Computed values

r2SCAN gives Sr3LaAl8 (space group Pmma, #51) a modulus of rigidity of 36 GPa and a Young's modulus of elasticity of 88 GPa. r2SCAN+U predicts that Mg11Ni24SnO36 (space group Cmmm, #65) has a net magnetization of 0.00 Bohr magnetons per atom.